| Crystal | Symmetry | Case | Method | Remark | Result |
|---|---|---|---|---|---|
| Y3Pd12In | P4/mmm | Hf_Y (site 2 of 2), 1 in 6 | r2SCAN meta-GGA | - | electronic DOS in a window of about ±0.4 eV centered on the Fermi energy 0.523 states/eV per atom |
| In3Al3P5As | P1 | Si_In (site 2 of 3), 1 in 6 | DFT-LDA | doubtful | theoretical widest band gap in the vicinity of the Fermi level 0.904 eV |
| Hf3Rh2PdGaAl2 | Amm2 | (010) surface, 12.4 Å film | r2SCAN+D3(BJ)-ATM+SOC | - | theoretical band gap Eg 0.00 eV |
| In5P2As3(1 0 0) slab | I-4m2 | 6.4 Å film | HISS | - | E_vac − E_VBM 5.60 eV |
| VCo3Si5 | I-4m2 | - | r2SCAN meta-GGA | - | lattice constant a 3.762 Å; c-axis length 16.21 Å |
| In8GaBi2 | Immm | - | vdW-DF3-opt1 | - | theoretical band gap Eg 0.00 eV |
| ZrTi2N4 | Cmcm | - | r2SCAN+D3(BJ) | - | heat of formation -1.80 eV atom⁻¹ |
| BaCoTaO5 | C2/c | - | HSE06 hybrid DFT | - | heat of formation -2.53 eV atom⁻¹ |
| Zn3S2Te | Imm2 | - | Stillinger-Weber (force field) | - | lowest zone-center optical phonon frequency (negative if imaginary) 96.82 cm-1 |
| MgCdSSe(11-20) slab | P3m1 | 8.3 Å film | HSE06 hybrid DFT | - | surface formation energy 0.40 J m⁻² |
| Mn2HfWO8 | Cmmm | (010) surface, 10.5 Å film | HSE06 hybrid DFT | not the ground state | E_vac − E_VBM 7.61 eV |
| CsScCdBr6(11-20) slab | P312 | 7.0 Å film | DFT (PBEsol) | - | E_vac − E_VBM 7.00 eV |
| BaSrScTiO6 | F-43m | - | OFR2 | - | heat of formation -3.13 eV atom⁻¹ |
| Bi2Sb2Se3Te3 | C2/m | Bi_Se^{0} (6-fold site), 30-atom cell | HSE06+D3(BJ) | - | theoretical widest band gap in the vicinity of the Fermi level 0.286 eV; theoretical energy gap between occupied and unoccupied states 0.000 eV |
| Ga3Al4N7 | Cm | Zn_Ga (site 1 of 3), 1 in 6 | HSE06 hybrid DFT | - | theoretical widest band gap in the vicinity of the Fermi level 3.705 eV; theoretical energy gap between occupied and unoccupied states 0.000 eV |
| Sc3Ir2Cu(1 1 0) slab | P4/mmm | 4.4 Å film | r2SCAN meta-GGA | - | surface formation energy 1.53 J m⁻² |
| perovskite NaFeF3(1 0 0) slab | - | 5.7 Å film | r2SCAN meta-GGA | - | theoretical band gap Eg 1.27 eV |
| ScHf2Rh4Zn | R-3m | Hg_Zn, 1 in 4 | DFT (PBEsol) | - | substitution energy 0.67 eV |
| CoAsTe | P213 | (001) surface, 5.9 Å film | DFT-LDA | - | theoretical min. direct gap 0.204 eV |
| LiCl2 | P-1 | V_Cl^{0} (1-fold site), 24-atom cell, Li-rich | HSE06 hybrid DFT | doubtful: it includes the strain energy of another functional's geometry | defect formation enthalpy ΔHf -1.02 eV |
| YCuAs2 | C2/m | Al substituting for As (4-fold site), 1 in 16 | PET-OMat-S (machine-learned potential) | doubtful: the cells may differ in a second way, such as a distortion that only some of them made, so their differences needn't come from the stated change | substitution energy 1.71 eV |
| MoP | P3m1 | Au_Mo, 1 in 18 | AM05 | doubtful: it includes the strain energy of another functional's geometry | substitution energy 3.72 eV |
| Ta2Nb3VC3 | P3m1 | Nb_Ta^{0} (site 2 of 2), 36-atom cell, from the pure elements | r2SCAN+SOC | - | defect formation enthalpy ΔHf 0.20 eV |
| HfAu5 | Cmmm | - | vdW-DF-C09 | doubtful: it includes the strain energy of another functional's geometry | heat of formation -0.28 eV atom⁻¹ |